Computed values

At the ωB97X-D3(BJ) level, the Zn(C2H5)2·HN(CH3)2 adduct preceding gas-phase protolysis to Zn(N(CH3)2)(C2H5) and C2H6 (total electron spin 0) shows a distance between the H and C atoms that become bonded in the reaction of 3.17 Å and a H–C Mayer BO (bond made in the reaction) of 0.00.
At the ωB97X-D3(BJ) level, the reactant complex of the gas-phase protolysis MoH2Cp2 + HCOOH → MoH2(HCOO)Cp + CpH (singlet) shows a distance between the H and C atoms that become bonded in the reaction of 2.73 Å and a H–C Mayer BO (bond made in the reaction) of 0.00.
At the ωB97X-D3(BJ) level, the transition state of the gas-phase protolysis Mo(CH2CHCH2)Cp(CO)2 + HI → Mo(CH2CHCH2)I(CO)2 + CpH (via the spin-singlet route) shows a length of the forming H–C bond of 1.33 Å and a Mayer bond order of the incipient H···C bond of 0.46.
According to ωB97X-D3(BJ), the reactant complex of the gas-phase protolysis Rh(cod)Cp + HCl → Rh(cod)Cl + CpH (singlet; cod: 1,5-cyclooctadiene) has a distance between the H and C atoms that become bonded in the reaction of 2.64 Å and a H–C Mayer BO (bond made in the reaction) of 0.00.
At the ωB97X-D3(BJ) level, the entrance-channel complex of the gas-phase AlH(CH3)2 + HCOOH → AlH(HCOO)(CH3) + CH4 protolysis (total electron spin 0) shows a distance between the H and C atoms that become bonded in the reaction of 1.95 Å and a H–C Mayer BO (bond made in the reaction) of 0.13.
At the ωB97X-D3(BJ) level, the transition state of the gas-phase silylation Ir(MeCp)(cod) + SiH4 → Ir(SiH3)(cod) + MeCpH (singlet path, step 2 of 2; MeCpH: 1-methylcyclopentadiene, cod: 1,5-cyclooctadiene) shows a distance between the H and C atoms that become bonded in the reaction of 1.52 Å and a H–C Mayer BO (bond made in the reaction) of 0.41.
At the ωB97X-D3(BJ) level, the reactant complex of the gas-phase reaction Al(CH3CH(CH3)O)(CH3)2 + Si(NH2)4 → Al(NHSi(NH2)3)(CH3CH(CH3)O)(CH3) + CH4 (singlet; second reactant: a molecular model of an amino group; surface modeled: silicon nitride) shows a distance between the H and C atoms that become bonded in the reaction of 3.17 Å and a H–C Mayer BO (bond made in the reaction) of 0.00.
According to ωB97X-D3(BJ), the transition state for the gas-phase silylation reaction Al(CH3)3 + SiH2Cl2 → Al(SiHCl2)(CH3)2 + CH4 (via the spin-singlet route) has a length of the forming H–C bond of 1.51 Å and a Mayer bond order of the incipient H···C bond of 0.32.
According to ωB97X-D3(BJ), the transition state of the gas-phase silylation MoH2Cp2 + SiH4 → MoH2(SiH3)Cp + CpH (triplet channel) has a length of the forming H–C bond of 1.63 Å and a Mayer bond order of the incipient H···C bond of 0.27.
According to ωB97X-D3(BJ), the transition state of the gas-phase reaction Al(CH3CH(CH3)O)(CH3)2 + SiH3OH → Al(CH3CH(CH3)O)(OSiH3)(CH3) + CH4 (singlet path; second reactant: a molecular model of a lone silanol, in its smallest model; surface modeled: silica) has a length of the forming H–C bond of 1.54 Å and a Mayer bond order of the incipient H···C bond of 0.33.
At the ωB97X-D3(BJ) level, the entrance-channel complex of the gas-phase Al(CH3)2Cl + CH3OH → Al(CH3O)(CH3)Cl + CH4 protolysis (total electron spin 0) shows a distance between the H and C atoms that become bonded in the reaction of 3.05 Å and a H–C Mayer BO (bond made in the reaction) of 0.00.
At the ωB97X-D3(BJ) level, the transition state of the gas-phase reaction Ru(EtCp)(dmpd) + Si(NH2)4 → Ru(NHSi(NH2)3)(dmpd) + EtCpH (singlet path; second reactant: a molecular model of an amino group; surface modeled: silicon nitride; EtCpH: 1-ethylcyclopentadiene, dmpd: 2,4-dimethylpentadienyl) (remark: another of the model's groups binds in the highest saddle, which may lie too low) shows a length of the forming H–C bond of 1.31 Å and a Mayer bond order of the incipient H···C bond of 0.58.
According to ωB97X-D3(BJ), the reactant complex of the gas-phase protolysis Ru(EtCp)2 + HCOOH → Ru(EtCp)(HCOO) + EtCpH (singlet; EtCpH: 1-ethylcyclopentadiene) has a distance between the H and C atoms that become bonded in the reaction of 2.52 Å and a H–C Mayer BO (bond made in the reaction) of 0.03.
At the ωB97X-D3(BJ) level, the reactant complex of the gas-phase protolysis MoCp(CO)2(NO) + HCOOH → Mo(HCOO)(CO)2(NO) + CpH (singlet) shows a distance between the H and C atoms that become bonded in the reaction of 4.52 Å and a H–C Mayer BO (bond made in the reaction) of 0.00.
According to ωB97X-D3(BJ), the reactant complex of the gas-phase reaction Hf(CH3O)(MeCp)2(CH3) + Si(OH)(NH2)3 → Hf(OSi(NH2)3)(CH3O)(MeCp)(CH3) + MeCpH (singlet; second reactant: a molecular model of a silanol on nitride; surface modeled: silicon nitride; MeCpH: 1-methylcyclopentadiene) has a distance between the H and C atoms that become bonded in the reaction of 3.07 Å and a H–C Mayer BO (bond made in the reaction) of 0.00.
According to ωB97X-D3(BJ), the gas-phase addition MoO2I2 + CH3OH → Mo(OHCH2O)(OH)I2 has a separation in the product of the hydrogen and carbon atoms whose bond was cleaved of 4.40 Å, a Mayer bond order of the broken H-C bond in the product of 0.00, a distance between the newly bonded H and O atoms in the product of 0.97 Å, a MBO of the newly formed H–O bond in the product of 0.93, a distance between the newly bonded C and O atoms in the product of 1.39 Å and a MBO of the newly formed C–O bond in the product of 0.96.
According to ωB97X-D3(BJ), the product complex of the gas-phase silylation ScCp3 + SiH4 → Sc(SiH3)Cp2 + CpH (total electron spin 0) has a distance between the H and C atoms that become bonded in the reaction of 1.10 Å and a H–C Mayer BO (bond made in the reaction) of 0.90.
According to ωB97X-D3(BJ), TS(MoO2F2 + HCHO → Mo(HCOO)(OH)F2, gas-phase addition) (triplet PES, step 2/2) has a H–C distance (bond broken in the reaction) of 1.33 Å, a Mayer bond order for the hydrogen–carbon bond that undergoes cleavage in the reaction of 0.54, a distance between the H and O atoms that become bonded in the reaction of 1.37 Å, a H–O Mayer BO (bond made in the reaction) of 0.31, a distance between the C and O atoms that become bonded in the reaction of 1.43 Å and a C–O Mayer BO (bond made in the reaction) of 0.82.
According to ωB97X-D3(BJ), the reactant complex of the gas-phase reaction Al(CH3CH(CH3)O)(CH3)2 + SiH(OSiH3)3 → Al(Si(OSiH3)3)(CH3CH(CH3)O)(CH3) + CH4 (singlet; second reactant: a molecular model of a hydride; surface modeled: silica) has a distance between the H and C atoms that become bonded in the reaction of 3.64 Å and a H–C Mayer BO (bond made in the reaction) of 0.00.
According to ωB97X-D3(BJ), the reactant complex of the gas-phase reaction HfCp2Cl2 + SiH3OH → Hf(OSiH3)CpCl2 + CpH (singlet; second reactant: a molecular model of a lone silanol, in its smallest model; surface modeled: silica) has a distance between the H and C atoms that become bonded in the reaction of 3.10 Å and a H–C Mayer BO (bond made in the reaction) of 0.00.
At the ωB97X-D3(BJ) level, the transition state of the gas-phase silylation AlH(CH3)2 + SiHCl3 → AlH(SiCl3)(CH3) + CH4 (singlet path) shows a length of the forming H–C bond of 1.52 Å and a Mayer bond order of the incipient H···C bond of 0.30.
At the ωB97X-D3(BJ) level, the transition state of the gas-phase silylation Ni(CH2CHCH2)Cp + SiH2Cl2 → Ni(SiHCl2)Cp + CH3CHCH2 (singlet path) shows a length of the forming H–C bond of 1.65 Å and a Mayer bond order of the incipient H···C bond of 0.24.
According to ωB97X-D3(BJ), the transition state of the gas-phase protolysis Ni(CH2CHCH2)Cp + HI → NiCpI + CH3CHCH2 (triplet path) has a length of the forming H–C bond of 2.92 Å and a Mayer bond order of the incipient H···C bond of 0.00.
At the ωB97X-D3(BJ) level, the reactant complex of the gas-phase protolysis Ir(EtCp)(cod) + HI → Ir(cod)I + EtCpH (singlet; EtCpH: 1-ethylcyclopentadiene, cod: 1,5-cyclooctadiene) shows a distance between the H and C atoms that become bonded in the reaction of 2.78 Å and a H–C Mayer BO (bond made in the reaction) of 0.00.